Crystal; Space group; System; Theory; Remark; Result; experiment
AgReO4; I41/a; neutral Ag vacancy, 24-atom cell; LDA+U; -; "total spin magnetic moment of the cell 0.986 μ_B; highest spin moment of any atom 0.190 μ_B"; -
body-centered cubic molybdenum (111) surface; -; 4.6 Å thin film; LDA (VWN); doubtful: it includes the strain energy of another functional's geometry; surface energy σ 3.38 J m⁻²; Mo (Im-3m): mean surface energy = 2.6 J/m²
titanium orthosilicate; Cmmm; -; rigid-ion Morse (force field); -; volume per atom 9.4 Å3/atom; -
PtNi3 (100) surface; C2/m; 4.2 Å thin film; PET-OMat-S (machine-learned potential); -; surface energy σ 1.83 J m⁻²; -
SnWTe4; P-6m2; In substituting for Sn, 1 in 4; rev-vdW-DF2; -; "unit-cell parameter a 3.580 angstrom; lattice parameter c 15.10 angstrom; ⟨d⟩ from the doped site to its 6 NNs 3.121 angstrom; per-atom volume change ΔV/V0 -0.005 %"; -
2H-WTe2; P63/mmc; sheet, 2 layers; DFT (LDA); -; electron effective mass 0.30 mₑ; -
MgTiB4 (11-20) surface; P6/mmm; 7.5 Å thin film; PET-MAD-S 1.6 (machine-learned potential); -; surface energy σ 3.25 J m⁻²; -
Ge3SSeTe (11-20) surface; P3m1; 7.9 Å thin film; DFT-r2SCAN; -; E_vac − E_CBM 3.97 eV; -